Q: What does HSE06 give for the (100) surface plane of TiGeO₄ (No. 119) (top layer TiGeO₄, then TiGeO₄, from the bulk band edges)?
A: The VBM depth below vacuum is 8.20 eV.

Task: estimate the r²SCAN+U result for the (110) surface plane of MgV₃O₇ (No. 62) (top layer O, then V and 2 O, from the bulk band edges).
Answer: VBM depth below vacuum 6.24 eV

Task: estimate the r²SCAN+U result for the (010) surface plane of Co₃Cr₄(PO₄)₆ (No. 2) (top layer O (out of CrO₃), then CrO₂ (out of CrO₃) and P, from the bulk band edges).
Answer: VBM depth below vacuum 6.92 eV

Q: What does r²SCAN+rVV10 give for the (011) surface plane of SbAsO₄ (No. 11) (top layer Sb, then O and 2 O, from the bulk band edges)?
A: The VBM depth below vacuum is 5.63 eV.

Q: What does r2SCAN give for the (102) surface plane of Sc₂GeS₄ (No. 62) (top layer Ge, then 2 S, from the bulk band edges)?
A: The VBM depth below vacuum is 6.00 eV.

Task: estimate the r²SCAN+rVV10 result for the (201) surface plane of Sr₃AlSb₃ (No. 64) (top layer Sr, then Sb, Sr, Sb, Al, Sr, Sb and Sr, from the bulk band edges).
Answer: VBM depth below vacuum 3.61 eV

Q: What does r²SCAN+rVV10 give for the (110) surface plane of V₂Te₉ (No. 15) (top layer 2 Te, then V, from the bulk band edges)?
A: The VBM depth below vacuum is 5.08 eV.

Task: estimate the r2SCAN result for the (01-12) surface plane of Ba₃W₂O₉ (No. 167) (top layer O, then BaO, from the bulk band edges).
Answer: VBM depth below vacuum 6.33 eV

Task: estimate the r²SCAN+U result for the (101) surface plane of Ba₂MnTaO₆ (No. 139) (top layer half a plane of Mn, then BaO₂, from the bulk band edges).
Answer: VBM depth below vacuum 3.83 eV

Q: What does HSE06 give for the (100) surface plane of Tl₂Hg₃S₄ (No. 15) (top layer TlS, then S, from the bulk band edges)?
A: The VBM depth below vacuum is 5.79 eV.

Q: What does r2SCAN give for the (110) surface plane of BaNb₈O₁₄ (No. 55) (top layer Nb, then 2 O, from the bulk band edges)?
A: The VBM depth below vacuum is 4.58 eV.

Task: estimate the HSE06 result for the (20-1) surface plane of Sn₂Te₅ (No. 12) (top layer Te, then Te and Sn, from the bulk band edges).
Answer: VBM depth below vacuum 4.76 eV